Computed values

We ran optB86b-vdW on a trilayer with MoS2 (AbA) at the bottom, MoS2 (BaB) in the middle and WS2 (AbA) on top (atomic planes listed from the bottom, A/B/C for anions, layers strained to share one in-plane unit cell) (remark: not checked against measurements) and found that its lattice constant is 3.164 Å, its interlayer binding energy (per interface) is 25.32 meV/Å², its electrostatic potential step (vacuum above minus below) is 34.5 mV and its out-of-plane 2D polarization (positive upward) is 0.305 pC/m.
When a 3-layer stack of α-In2Se3 (fourfold side down) in AbBcA CbBaC AbBcA stacking (stacking order: bottom → top, anions: uppercase) is calculated with r2SCAN+rVV10, the lattice constant (fixed at the lone layer's) is 4.028 Å.